Simulation summary

At the DFT (LDA) level, SiH3F in P21/c shows a harmonic mean of the directional hole effective masses of 2.285 mₑ.
At the DFT (r2SCAN) level, InAlBAs3 in Pm (Pm order with 67% unlike pairs) shows a theoretical density of 4.897 g cm⁻³ and an average nearest-neighbor distance ⟨d_NN⟩ of 2.281 Å.